First-principles data

* CGe3La2Th3(10-12) (P63/mcm): r²SCAN specific surface energy 1.04 J/m2
* CuHfKSTe2 (Cmcm): r²SCAN+rVV10 heat of formation -1.07 eV per atom
* actinium rhodium silicide AcRhSi3 (C2/m): r²SCAN ρ 7.26 g/cm³, energy relative to competing phases 66 meV per atom, atomization energy per atom 5.31 eV per atom, DOS at the Fermi level 0.30 per eV per atom
* radium silver tin sulfide RaAg2SnS4 (I222): r²SCAN computed minimum vertical gap between the valence and conduction bands 1.48 eV
* sodium copper niobium oxide Na3CuNb4O12 (P-1), (001) slab: the study of adsorption in HSE06 (starting from r²SCAN's structures) CO adsorption energy (HSE06) -0.92 eV, H2O adsorption energy (HSE06) -0.45 eV, adsorption energy of CO relative to that of H2O at the HSE06 level -0.47 eV
* ZrZn3Al4 intermetallic (P4/mmm), (001) slab: r²SCAN specific surface energy 1.01 J/m2
* MgCdZn2Te4 (I-4), Sb on Te's site: the study of a defect (r²SCAN+rVV10, against HSE06's band edges, with one trapped carrier's self-interaction removed) E_form (mid-gap Fermi level, growth conditions favoring the defect) 0.59 eV
* Ge3OSi(11-22) (P3): r²SCAN (remark: may be polar) specific surface energy 1.26 J/m2